Relaxed structures from a DFT study of Ge on Ga's site at the As core of the 30° Shockley partial in GaAs (F-43m)

They can include metastable forms and reference structures, such as a clean host or a free molecule. Learned potentials proposed many of the starting structures, and made any amorphous part.

The defect in the dipole's cell (As288Ga287Ge, charge +1), relaxed in r2SCAN:
576
Lattice="21.4436 -19.6645 0.9696 20.3312 19.6645 -0.8532 0 0 16.0337" pbc="T T T"
As 12.495 9.408 -0.359
Ga 28.723 10.218 -0.288
As 17.202 6.139 -0.18
As 24.153 6.121 -0.152
Ga 26.46 6.933 -0.206
As 19.492 9.397 -0.163
As 26.427 9.386 -0.21
Ga 14.832 10.217 -0.231
Ga 21.809 10.208 -0.158
As 14.856 12.676 -0.205
Ga 24.116 13.477 -0.152
As 21.917 2.851 -0.07
Ga 17.284 3.693 -0.112
Ga 24.223 3.669 -0.097
Ga 19.525 6.946 -0.15
As 21.807 12.663 -0.123
Ga 17.189 13.488 -0.132
As 24.139 15.933 -0.079
Ga 15.243 0.438 0.04
Ga 22.031 0.4 0.047
As 17.252 15.943 -0.047
Ga 19.582 16.778 -0.021
Ga 26.862 -2.859 0.238
As 12.983 -0.448 0.156
Ga 12.981 -2.946 0.279
As 29.294 -6.937 0.402
As 31.643 -3.586 0.395
Ga 10.729 -6.322 0.468
Ga 31.623 -6.067 0.496
As 10.753 -3.906 0.476
As 8.391 -7.01 0.594
Ga 6.1 -2.901 0.719
As 6.158 -0.423 0.846
Ga 34 -2.808 0.86
Ga 3.908 0.444 0.958
As 41.225 -0.423 1.097
Ga 38.934 0.412 1.159
As 4.22 2.887 1.202
As 34.162 -0.366 1.278
Ga 6.574 3.696 1.271
As 6.635 6.15 1.368
Ga 34.489 3.745 1.505
As 34.526 6.187 1.535
Ga 8.98 6.93 1.559
Ga 11.329 10.256 1.619
As 11.432 2.821 1.699
As 32.19 2.993 1.675
As 13.693 6.138 1.727
Ga 29.909 6.992 1.671
As 29.891 9.433 1.693
As 9.586 -0.623 1.764
Ga 13.751 3.688 1.813
As 27.623 6.132 1.79
Ga 16.025 6.952 1.81
As 16.004 9.406 1.787
As 22.963 9.389 1.842
Ga 18.33 10.216 1.839
Ga 25.273 10.199 1.803
As 25.263 12.652 1.833
As 18.439 2.86 1.917
As 25.384 2.854 1.911
Ga 20.754 3.673 1.923
Ga 27.681 3.675 1.85
As 20.683 6.124 1.863
Ga 22.997 6.936 1.853
As 18.342 12.671 1.874
Ga 20.661 13.488 1.892
As 23.219 -0.42 2.05
As 30.043 -0.41 1.955
Ga 25.522 0.401 2.01
As 20.711 15.944 1.975
Ga 23.026 16.775 1.956
As 16.267 -0.414 2.112
Ga 11.753 0.416 2.094
Ga 18.575 0.412 2.067
As 18.73 -16.789 2.208
Ga 21.039 -15.956 2.175
As 21.044 -3.685 2.192
Ga 16.412 -2.868 2.215
Ga 23.357 -2.871 2.193
As 21.104 -13.501 2.251
Ga 16.497 -12.671 2.312
Ga 23.422 -12.682 2.261
As 16.501 -10.22 2.336
As 23.448 -10.226 2.29
Ga 18.81 -9.406 2.291
Ga 25.771 -9.411 2.333
As 18.789 -6.953 2.275
As 25.766 -6.956 2.307
Ga 14.153 -6.16 2.35
Ga 21.101 -6.138 2.258
As 14.115 -3.696 2.308
As 28.052 -3.68 2.285
Ga 30.374 -2.822 2.321
Ga 28.093 -6.135 2.378
Ga 9.554 -3.017 2.409
Ga 32.17 0.653 2.377
As 30.45 -10.26 2.483
Ga 11.876 -9.448 2.466
As 11.861 -7.001 2.495
As 32.794 -6.934 2.536
Ga 7.233 -6.205 2.613
As 7.249 -3.756 2.668
Ga 7.49 0.426 2.746
Ga 35.136 -6.149 2.757
As 35.191 -3.692 2.842
Ga 37.547 -2.89 2.936
As 2.84 -0.424 2.968
Ga 0.552 0.421 3.031
As 37.791 -0.437 3.145
Ga 35.507 0.365 3.242
As 7.795 2.835 3.259
As 35.617 2.854 3.459
Ga 10.163 3.598 3.622
As 10.164 6.078 3.598
Ga 33.379 6.986 3.56
Ga 31.084 3.845 3.689
As 31.05 6.26 3.679
Ga 12.494 6.939 3.705
As 12.496 9.41 3.651
Ga 28.736 10.219 3.717
As 28.842 2.859 3.842
As 17.194 6.13 3.829
Ga 26.467 6.945 3.799
As 19.492 9.395 3.845
As 26.432 9.397 3.797
Ga 14.829 10.224 3.778
As 14.848 12.685 3.806
As 14.931 2.86 3.854
As 21.92 2.854 3.936
Ga 17.26 3.678 3.899
Ga 24.224 3.669 3.91
As 24.161 6.123 3.855
Ga 19.518 6.942 3.86
Ga 21.81 10.21 3.851
As 21.817 12.667 3.883
Ga 17.181 13.49 3.881
Ga 24.13 13.486 3.855
As 24.18 15.946 3.927
Ga 22.06 0.403 4.042
Ga 28.914 0.378 3.981
As 17.235 15.945 3.973
Ga 19.562 16.776 3.993
As 19.761 -0.416 4.063
As 26.627 -0.424 4.058
Ga 15.059 0.418 4.091
As 22.184 -16.782 4.171
Ga 17.577 -15.964 4.23
Ga 24.51 -15.949 4.183
As 17.575 -3.688 4.218
As 24.53 -3.692 4.221
Ga 19.879 -2.868 4.185
As 12.735 -0.433 4.204
As 17.638 -13.504 4.299
As 24.582 -13.496 4.268
Ga 19.947 -12.683 4.264
Ga 26.912 -12.68 4.332
As 19.964 -10.226 4.292
Ga 22.279 -9.409 4.29
As 15.325 -6.96 4.34
As 22.264 -6.955 4.272
Ga 17.63 -6.142 4.279
Ga 24.585 -6.144 4.296
Ga 12.937 -2.884 4.303
Ga 26.849 -2.868 4.254
As 13.049 -10.242 4.437
As 26.949 -10.221 4.351
Ga 15.347 -9.412 4.35
As 29.299 -6.934 4.408
As 31.66 -3.584 4.4
Ga 29.284 -9.406 4.46
Ga 10.668 -6.148 4.486
Ga 31.63 -6.066 4.501
As 10.637 -3.663 4.499
As 8.382 -6.995 4.602
Ga 6.166 -2.902 4.721
As 6.417 -0.438 4.813
Ga 34.041 -2.845 4.853
Ga 4.088 0.419 4.934
Ga 32.256 0.648 4.86
As 41.156 -0.424 5.124
Ga 38.866 0.415 5.2
As 4.246 2.875 5.201
As 34.38 -0.432 5.273
Ga 6.589 3.684 5.26
As 6.645 6.143 5.364
Ga 34.511 3.75 5.483
As 34.535 6.192 5.543
As 32.228 2.974 5.637
Ga 8.982 6.938 5.56
Ga 11.328 10.26 5.627
As 11.386 2.79 5.718
As 13.679 6.119 5.738
Ga 29.903 7.001 5.709
As 29.889 9.439 5.713
Ga 13.724 3.659 5.821
Ga 27.672 3.68 5.828
As 27.617 6.136 5.798
Ga 16.013 6.941 5.816
As 16 9.398 5.792
Ga 18.328 10.21 5.846
Ga 25.27 10.194 5.813
As 25.256 12.645 5.848
As 30.244 -0.353 5.949
As 18.441 2.859 5.919
As 25.376 2.853 5.92
Ga 20.754 3.673 5.929
As 20.684 6.124 5.87
Ga 22.997 6.934 5.858
As 22.961 9.386 5.85
As 18.344 12.665 5.878
Ga 20.663 13.486 5.895
Ga 23.031 16.781 5.949
Ga 18.594 0.411 6.043
Ga 25.482 0.4 6.048
As 20.717 15.943 5.973
As 16.3 -0.419 6.063
As 23.189 -0.423 6.076
As 18.716 -16.786 6.22
Ga 21.03 -15.954 6.186
As 21.037 -3.686 6.205
Ga 16.41 -2.872 6.211
Ga 23.35 -2.873 6.205
As 21.1 -13.499 6.26
Ga 16.502 -12.666 6.318
Ga 23.418 -12.674 6.27
As 16.501 -10.214 6.348
As 23.449 -10.219 6.297
Ga 18.81 -9.404 6.302
Ga 25.775 -9.404 6.343
As 18.785 -6.95 6.288
As 25.775 -6.947 6.315
Ga 14.158 -6.162 6.347
Ga 21.098 -6.139 6.27
As 14.118 -3.707 6.287
As 28.076 -3.661 6.289
Ga 30.402 -2.785 6.319
Ga 11.618 0.391 6.281
Ga 11.875 -9.449 6.44
As 11.864 -7.005 6.434
Ga 28.105 -6.122 6.385
As 30.451 -10.255 6.491
As 32.791 -6.931 6.547
Ga 7.225 -6.217 6.631
Ga 9.518 -3.009 6.622
As 7.223 -3.775 6.713
Ga 35.131 -6.146 6.777
As 35.176 -3.688 6.878
As 2.87 -0.416 6.909
Ga 7.346 0.439 6.943
Ga 37.527 -2.877 6.957
Ga 0.579 0.422 6.989
As 37.708 -0.418 7.2
As 9.511 -0.614 7.254
Ga 35.412 0.443 7.333
As 7.753 2.857 7.285
As 35.6 2.901 7.48
Ga 10.136 3.615 7.623
As 10.154 6.089 7.607
Ga 33.372 6.99 7.566
Ga 31.086 3.725 7.675
As 31.07 6.178 7.676
Ga 12.489 6.941 7.709
As 12.495 9.411 7.658
Ga 28.722 10.219 7.729
As 28.814 2.883 7.839
As 17.199 6.136 7.835
Ga 26.459 6.933 7.811
As 26.426 9.385 7.806
Ga 14.832 10.218 7.785
As 14.857 12.677 7.812
Ga 29.001 0.438 7.913
As 14.95 2.857 7.855
As 21.915 2.851 7.946
Ga 17.266 3.687 7.901
Ga 24.221 3.668 7.92
As 24.152 6.12 7.865
Ga 19.521 6.944 7.867
As 19.49 9.395 7.854
Ga 21.807 10.207 7.859
As 21.805 12.661 7.894
Ga 17.189 13.489 7.885
Ga 24.114 13.475 7.864
As 24.135 15.93 7.939
As 26.7 -0.412 8.033
As 17.252 15.944 7.97
Ga 19.582 16.778 7.996
As 19.72 -0.416 8.084
Ga 15.213 0.421 8.072
Ga 22.026 0.399 8.064
As 22.19 -16.783 8.171
Ga 17.578 -15.959 8.245
Ga 24.515 -15.952 8.18
As 17.559 -3.684 8.229
As 24.541 -3.684 8.226
Ga 19.866 -2.867 8.196
As 12.968 -0.456 8.172
As 17.637 -13.5 8.309
As 24.585 -13.498 8.267
Ga 19.947 -12.681 8.274
Ga 26.916 -12.69 8.332
As 19.967 -10.225 8.3
Ga 22.283 -9.407 8.299
As 22.271 -6.953 8.279
Ga 17.618 -6.14 8.291
Ga 24.591 -6.138 8.302
Ga 12.982 -2.919 8.305
Ga 26.862 -2.859 8.254
As 13.028 -10.223 8.444
As 26.95 -10.228 8.357
Ga 15.335 -9.411 8.361
As 15.31 -6.955 8.354
As 29.295 -6.937 8.42
As 31.644 -3.586 8.412
Ga 29.282 -9.41 8.469
Ga 10.726 -6.312 8.483
Ga 31.624 -6.067 8.513
As 10.755 -3.9 8.487
As 8.39 -7.01 8.61
Ga 6.095 -2.903 8.732
Ga 34.001 -2.808 8.877
As 6.132 -0.427 8.867
Ga 3.895 0.445 8.979
As 41.225 -0.423 9.114
Ga 38.934 0.412 9.175
As 4.213 2.886 9.219
As 34.163 -0.366 9.294
Ga 6.568 3.694 9.274
As 6.632 6.148 9.385
Ga 34.489 3.745 9.521
As 34.526 6.187 9.551
Ga 8.976 6.93 9.574
Ga 11.328 10.255 9.636
As 11.428 2.821 9.694
As 32.19 2.993 9.691
As 13.692 6.136 9.739
Ga 29.909 6.991 9.687
As 29.891 9.432 9.709
As 9.568 -0.625 9.78
Ga 13.747 3.685 9.813
As 27.622 6.132 9.806
Ga 16.023 6.951 9.823
As 16.003 9.404 9.803
Ga 25.271 10.198 9.819
As 25.261 12.651 9.85
As 18.437 2.858 9.928
As 25.384 2.854 9.927
Ga 20.752 3.672 9.938
Ga 27.681 3.675 9.867
As 20.682 6.123 9.88
Ga 22.996 6.935 9.87
As 22.962 9.388 9.859
Ga 18.329 10.215 9.855
As 18.341 12.67 9.891
Ga 20.66 13.487 9.909
As 30.043 -0.41 9.971
Ga 25.522 0.401 10.026
As 20.709 15.943 9.993
Ga 23.024 16.774 9.972
As 16.271 -0.417 10.132
As 23.22 -0.421 10.064
Ga 11.734 0.414 10.084
Ga 18.578 0.412 10.09
As 18.729 -16.789 10.224
Ga 21.039 -15.956 10.191
As 21.044 -3.686 10.207
Ga 16.412 -2.87 10.236
Ga 23.357 -2.871 10.209
As 21.104 -13.501 10.267
Ga 16.497 -12.671 10.328
Ga 23.422 -12.682 10.277
As 23.447 -10.226 10.306
Ga 18.81 -9.406 10.307
Ga 25.771 -9.411 10.349
As 18.789 -6.953 10.29
As 25.766 -6.956 10.323
Ga 21.101 -6.139 10.274
As 14.115 -3.697 10.326
As 28.052 -3.68 10.302
Ga 30.374 -2.822 10.338
As 16.501 -10.22 10.351
Ga 14.153 -6.16 10.372
Ga 28.092 -6.135 10.395
Ga 9.548 -3.017 10.412
Ga 32.17 0.653 10.393
As 30.45 -10.26 10.505
Ga 11.876 -9.45 10.481
As 11.862 -7.005 10.506
As 32.794 -6.935 10.554
Ga 7.231 -6.206 10.628
As 7.246 -3.759 10.682
Ga 35.136 -6.149 10.774
Ga 7.48 0.414 10.753
As 35.191 -3.693 10.859
Ga 37.547 -2.89 10.953
As 2.832 -0.424 10.989
Ga 0.546 0.422 11.051
As 37.791 -0.437 11.162
Ga 35.508 0.365 11.259
As 7.778 2.825 11.271
As 35.617 2.854 11.476
Ga 10.137 3.586 11.594
As 10.165 6.068 11.621
Ga 33.379 6.984 11.576
Ga 31.084 3.844 11.706
As 31.05 6.259 11.695
Ga 12.495 6.932 11.717
As 12.495 9.405 11.669
Ga 28.736 10.216 11.734
As 17.193 6.129 11.844
Ga 26.467 6.944 11.816
As 26.432 9.396 11.813
Ga 14.828 10.221 11.795
As 14.847 12.682 11.824
As 14.935 2.862 11.861
As 28.842 2.858 11.858
Ga 17.269 3.678 11.913
Ga 24.224 3.67 11.926
As 24.161 6.123 11.871
Ga 19.518 6.941 11.877
As 19.492 9.395 11.861
Ga 21.81 10.21 11.867
As 21.817 12.667 11.9
Ga 17.18 13.489 11.898
Ga 24.13 13.485 11.871
As 24.18 15.946 11.944
Ga 28.914 0.378 11.997
As 21.921 2.853 11.951
As 17.234 15.944 11.99
Ga 19.561 16.775 12.01
As 19.77 -0.418 12.08
As 26.627 -0.424 12.074
Ga 15.086 0.429 12.117
Ga 22.067 0.403 12.059
As 22.182 -16.782 12.189
Ga 17.577 -15.964 12.247
Ga 24.507 -15.948 12.2
As 17.581 -3.692 12.234
As 24.531 -3.692 12.237
Ga 19.884 -2.87 12.203
As 12.733 -0.445 12.217
As 17.638 -13.505 12.315
As 24.58 -13.495 12.285
Ga 19.947 -12.683 12.28
Ga 26.909 -12.678 12.346
As 19.964 -10.226 12.308
Ga 22.28 -9.41 12.306
As 22.265 -6.956 12.288
Ga 17.633 -6.146 12.297
Ga 24.586 -6.145 12.312
Ga 12.937 -2.918 12.332
Ga 26.85 -2.867 12.27
As 26.948 -10.22 12.368
Ga 15.349 -9.417 12.367
As 15.329 -6.966 12.357
As 29.298 -6.934 12.426
As 31.66 -3.585 12.417
As 13.05 -10.244 12.453
Ga 29.282 -9.405 12.478
Ga 10.67 -6.166 12.498
Ga 31.629 -6.066 12.518
As 10.635 -3.681 12.498
As 8.381 -6.998 12.617
Ga 6.166 -2.904 12.733
As 6.414 -0.438 12.826
Ga 34.041 -2.846 12.87
Ga 32.256 0.648 12.877
Ga 4.082 0.419 12.952
As 41.153 -0.424 13.145
Ga 38.864 0.415 13.218
As 4.245 2.875 13.218
As 34.38 -0.433 13.29
Ga 6.586 3.691 13.271
As 6.641 6.146 13.381
Ga 34.511 3.75 13.5
As 34.535 6.191 13.56
Ga 8.98 6.934 13.579
Ga 11.328 10.258 13.644
As 32.228 2.973 13.654
Ga 29.904 7 13.726
As 29.889 9.438 13.73
As 11.402 2.789 13.752
Ga 13.769 3.653 13.847
Ga 27.673 3.68 13.845
As 13.675 6.112 13.756
As 27.618 6.136 13.815
Ga 16.015 6.936 13.833
As 15.997 9.393 13.809
Ga 25.272 10.196 13.829
As 18.446 2.86 13.936
As 25.377 2.854 13.937
Ga 20.76 3.674 13.945
As 20.686 6.125 13.886
Ga 22.999 6.935 13.875
As 22.963 9.388 13.867
Ga 18.327 10.207 13.863
As 25.259 12.648 13.864
As 18.343 12.663 13.895
Ga 20.663 13.485 13.912
As 30.244 -0.353 13.965
As 20.717 15.942 13.99
Ga 23.031 16.78 13.965
As 16.316 -0.424 14.078
As 23.193 -0.423 14.093
Ga 18.611 0.413 14.059
Ga 25.485 0.4 14.065
As 18.715 -16.786 14.237
Ga 21.029 -15.954 14.204
As 21.041 -3.687 14.222
Ga 16.423 -2.879 14.228
Ga 23.354 -2.873 14.222
As 21.099 -13.499 14.278
Ga 16.503 -12.668 14.335
Ga 23.417 -12.674 14.288
As 23.448 -10.219 14.315
Ga 18.811 -9.406 14.319
As 18.788 -6.953 14.305
As 25.775 -6.947 14.332
Ga 21.1 -6.14 14.287
As 14.13 -3.719 14.305
As 28.076 -3.66 14.306
Ga 30.402 -2.785 14.336
Ge 11.623 0.375 14.299
As 16.503 -10.218 14.365
Ga 25.774 -9.404 14.36
Ga 14.163 -6.178 14.364
Ga 28.104 -6.121 14.402
As 30.451 -10.258 14.509
Ga 11.877 -9.454 14.457
As 11.866 -7.01 14.451
As 32.79 -6.933 14.564
Ga 7.23 -6.217 14.648
Ga 9.536 -3.053 14.619
As 7.226 -3.769 14.728
Ga 35.131 -6.147 14.794
As 35.175 -3.689 14.895
As 2.871 -0.417 14.928
Ga 7.336 0.469 14.942
Ga 37.526 -2.878 14.974
Ga 0.579 0.423 15.008
As 37.706 -0.418 15.218
As 9.503 -0.637 15.26
As 7.757 2.871 15.301
Ga 35.41 0.443 15.35
As 35.6 2.901 15.497
As 10.159 6.08 15.621
Ga 33.372 6.989 15.583
Ga 10.141 3.604 15.679
Ga 31.086 3.724 15.692
As 31.07 6.178 15.694
Ga 12.492 6.939 15.732
Ga 29.001 0.438 15.93
As 14.965 2.867 15.886
As 28.814 2.883 15.857
As 19.726 -0.416 16.101
As 26.7 -0.411 16.051
As 22.191 -16.782 16.188
Ga 24.517 -15.951 16.199
As 17.565 -3.687 16.248
As 24.541 -3.684 16.244
Ga 19.871 -2.868 16.213
Ga 17.578 -15.959 16.263
As 17.637 -13.501 16.327
As 24.584 -13.497 16.285
Ga 19.947 -12.681 16.292
As 19.968 -10.225 16.318
Ga 22.283 -9.408 16.317
As 22.271 -6.953 16.297
Ga 17.621 -6.143 16.307
Ga 24.592 -6.138 16.319
Ga 26.915 -12.689 16.351
As 26.949 -10.228 16.374
Ga 15.337 -9.417 16.378
As 15.314 -6.962 16.372
As 13.028 -10.224 16.463
Ga 29.282 -9.409 16.485
